[r²SCAN+D3(BJ)] tetragonal intermetallic Mg2Ag [I4/mmm], (001) surface, 10.1 Å film (remark: doubtful: it includes the strain energy of another functional's geometry): surface energy = 1.01 J m⁻²
[EAM (force field)] monoclinic intermetallic Fe3Ni2 [C2/m] (remark: without LO-TO splitting): highest-frequency Γ mode without LO–TO splitting = 426 cm⁻¹
[DFT (PBE)] trigonal MgCd2SeTe2 [P3m1], neutral magnesium vacancy, 24-atom cell (remark: doubtful): total magnetic moment per cell = 0.252 μ_B, maximum site-projected spin moment = 0.022 μ_B
[LDA (VWN)] trigonal intermetallic V2Mn [P-3m1]: N(E) within ~0.2 eV of EF = 0.759 states/eV per atom, Fermi-surface average of vF = 4.060 10⁵ m/s
[SCAN] orthorhombic NiPdGe2 (nickel palladium germanide) [Pmn2_1] (remark: doubtful: it includes the strain energy of another functional's geometry): formation energy = -0.39 eV atom⁻¹
[MACE-MPA-0 (machine-learned potential)] B1 yttrium arsenide, (001) surface, 11.7 Å film: surface energy = 0.73 J m⁻²
[DFT (PBE)] ordered Hf0.5Zr0.5Si, thin (010)-oriented layer, about 11 Å thick (on the ordered crystal's own axes), with Ti for the outermost Zr: magnetic moment = 0.14 μB per atom
[DFT (PBEsol)] monoclinic NbWSi4 (niobium tungsten silicide) [C2/m], (100) surface, 16.0 Å film: work function Φ = 4.30 eV
[MACE-MPA-0 (machine-learned potential)] orthorhombic HfMoAs2 (hafnium molybdenum arsenide) [Imm2], antimony at the arsenic position (next to 2 Hf and 4 Mo), 1 in 18: substitution energy = 0.85 eV
[DFT (PBEsol)] tetragonal ordered MgSn0.5Si0.5N2 [I-4], neutral tin-on-magnesium antisite defect (site 1 of 2), 32-atom cell, from the pure elements: defect formation energy = 4.50 eV
[hybrid DFT (HSE06)] Sn3SSe5, nanosheet (remark: doubtful): ionization potential = 6.53 eV
[DFT (PBE)] tetragonal intermetallic TiRuNiAl [P4mm], (110) surface, 4.3 Å film: ⟨dNN⟩ = 2.466 Å, vertical distance between the film's topmost and bottommost nuclei = 2.399 Å, minimum distance between any two atoms = 2.459 Å